First-principles data

LDA predicts that the (0001) surface of α-Ga2O3 [R-3c] (4.5 Å film) (remark: doubtful: it includes the strain energy of another functional's geometry) has a γ<sub>surf</sub> of 1.26 J m-2.

PBEsol+D3(BJ) gives a (10-10)-oriented δ-AuSn surface (15.0 Å thin film) (remark: doubtful: it includes the strain energy of another functional's geometry) a γ<sub>surf</sub> of 1.15 J m-2.

vdW-DF-C09 predicts that the (110) surface of rock-salt TaC [Fm-3m] (6.3 Å film) (remark: doubtful: it includes the strain energy of another functional's geometry) has a γ<sub>surf</sub> of 3.96 J m-2. In the lab, TaC (phase not stated) shows a mean surface energy of 1.29 J/m² (1373 K).

r²SCAN predicts that a (010)-oriented Ta<sub>2</sub>NbN<sub>3</sub> surface [Imm2] (9.0 Å thin film) (remark: doubtful: it includes the strain energy of another functional's geometry) has a γ<sub>surf</sub> of 3.35 J m-2.

PBEsol predicts that a (110)-oriented face-centered cubic Cs surface (10.7 Å thin film) has a γ<sub>surf</sub> of 0.08 J m-2.

r²SCAN predicts that a (10-10)-oriented cinnabar CdTe surface [P3<sub>1</sub>21] (17.0 Å thin film) has a γ<sub>surf</sub> of 0.46 J m-2.

PBEsol gives the (010) surface of In2GaAl2P5 [Cm] (7.9 Å film) a γ<sub>surf</sub> of 0.80 J m-2.

PBEsol predicts that a (010)-oriented B27 FeB surface (8.8 Å thin film) has a γ<sub>surf</sub> of 3.49 J m-2.

MACE-MPA-0 (machine-learned potential) gives a (010)-oriented ordered Ta<sub>0.25</sub>Nb<sub>0.75</sub>O<sub>2</sub> surface [Cmmm] (10.4 Å thin film) a γ<sub>surf</sub> of 0.95 J m-2.

r²SCAN predicts that a (111)-oriented Cu3Au-type PtCu<sub>3</sub> surface (4.3 Å thin film) has a γ<sub>surf</sub> of 1.66 J m-2.

SCAN predicts that a (10-10)-oriented GeHfO<sub>4</sub> surface [P6<sub>3</sub>mc] (5.2 Å thin film) (remark: doubtful: it includes the strain energy of another functional's geometry) has a γ<sub>surf</sub> of 1.26 J m-2.

PBEsol predicts that the (111) surface of Mn3Ge [Pm-3m] (8.3 Å film) has a γ<sub>surf</sub> of 2.11 J m-2.

MACE-MPA-0 (machine-learned potential) gives a (11-20)-oriented SrCdF<sub>4</sub> surface [R-3m] (4.0 Å thin film) a γ<sub>surf</sub> of 0.46 J m-2.

PBEsol predicts that a (100)-oriented ordered Mg<sub>0.6</sub>Zn<sub>0.4</sub>O surface [C2/m] (17.3 Å thin film) has a γ<sub>surf</sub> of 2.66 J m-2.

PBEsol gives the (110) surface of TiIrSi2 [Pmc21] (8.9 Å film) a γ<sub>surf</sub> of 1.12 J m-2.

PBE gives a (10-10)-oriented Pb<sub>3</sub>SeTe<sub>2</sub> surface [P-3m1] (3.9 Å thin film) a γ<sub>surf</sub> of 0.42 J m-2.

MACE-MPA-0 (machine-learned potential) predicts that a (010)-oriented Co<sub>9</sub>Cu surface [Amm2] (18.8 Å thin film) has a γ<sub>surf</sub> of 2.65 J m-2.

PBEsol predicts that a (111)-oriented Cs<sub>2</sub>TeCl<sub>6</sub> surface [Fm-3m] (17.4 Å thin film) (remark: doubtful: it includes the strain energy of another functional's geometry) has a γ<sub>surf</sub> of 0.11 J m-2.

PBEsol gives a (11-20)-oriented ordered SnSe<sub>0.5</sub>Te<sub>0.5</sub> surface [R-3m] (10.8 Å thin film) a γ<sub>surf</sub> of 0.44 J m-2.

PET-OMat-S (machine-learned potential) gives the (11-20) surface of MnZnTe2 [R3m] (8.7 Å film) (remark: not the ground state) a γ<sub>surf</sub> of 0.26 J m-2.

PET-OMat-S (machine-learned potential) predicts that a (110)-oriented TaTiSi<sub>4</sub> surface [F222] (4.1 Å thin film) has a γ<sub>surf</sub> of 1.75 J m-2.

r²SCAN gives the (11-20) surface of CdZnSe2 [P3m1] (8.2 Å film) a γ<sub>surf</sub> of 0.30 J m-2.

PET-MAD-S 1.6 (machine-learned potential) gives a (11-20)-oriented ordered Ga<sub>0.4</sub>Al<sub>0.6</sub>Sb surface [Cm] (8.7 Å thin film) a γ<sub>surf</sub> of 0.63 J m-2.

PBE gives the (010) surface of AlTaO4 [Pbcn] (17.1 Å film) a γ<sub>surf</sub> of 1.19 J m-2.

r²SCAN gives a (11-20)-oriented InScO<sub>3</sub> surface [P3m1] (11.8 Å thin film) a γ<sub>surf</sub> of 1.39 J m-2.

PBEsol gives a (010)-oriented HfWO<sub>4</sub> surface [Cmmm] (6.9 Å thin film) a γ<sub>surf</sub> of 0.97 J m-2.

PBEsol predicts that a (110)-oriented TiSiGe surface [F222] (4.2 Å thin film) has a γ<sub>surf</sub> of 1.94 J m-2.

SCC-DFTB (tight binding) predicts that a (001)-oriented fcc Ag surface (4.1 Å thin film) has a γ<sub>surf</sub> of 1.22 J m-2. Experiment gives Ag (Fm-3m) a mean surface energy of 1.14 J/m² (crystal-vapor).

PBEsol predicts that a (11-20)-oriented NiFe surface [R-3m] (7.4 Å thin film) has a γ<sub>surf</sub> of 2.62 J m-2.

LDA predicts that a (010)-oriented ordered AlP<sub>0.25</sub>As<sub>0.75</sub> surface [Cm] (6.0 Å thin film) (remark: doubtful: it includes the strain energy of another functional's geometry) has a γ<sub>surf</sub> of 0.91 J m-2.

PBE+D4 predicts that a (11-20)-oriented AlGaO<sub>3</sub> surface [R3c] (7.3 Å thin film) (remark: doubtful: it includes the strain energy of another functional's geometry) has a γ<sub>surf</sub> of 2.02 J m-2.

rev-vdW-DF2 predicts that the (100) surface of WP2 [C2/m] (11.2 Å film) (remark: doubtful: it includes the strain energy of another functional's geometry) has a γ<sub>surf</sub> of 1.84 J m-2.